DFT results

crystal & system & method & remark & result \\
\hline
hcp ruthenium(0001) / CsCl-structured IrAl(110) & listed from the bottom up, matched at 10:5 surface cells, strained by up to 2.4%, close-packed rows parallel & r2SCAN + Landauer transport & this method missed its lab check on sharp joins of pure metals; an idealized interface & resistance-area product 6.76 fΩ m²; mean electron reflection probability for incidence from the lower Ru 93.1 %; average reflection probability of electrons arriving from the overlying IrAl 62.8 %; area-normalised Landauer conductance, G/A 0.1154 ×10¹⁵ S/m² \\
second intermediate in the aqueous cleavage of the Ge-Ge bond of Ge(OH)2-Ge on an edge of a ten-atom cage cut from germanium and capped with H, as on a (100) face (a cluster model of germanium) by HF & 3 further explicit waters, etchant at 1 mol/L, associative path; at this point: with the bond broken and a new group on the center & ωB97M-V/SMD//B3LYP-D4 & - & IAO charge on the central Ge atom 1.39 e; intrinsic atomic orbital (IAO) charge of the departing germanium -0.37 e; new-bond Ge–F Wiberg index 0.59 \\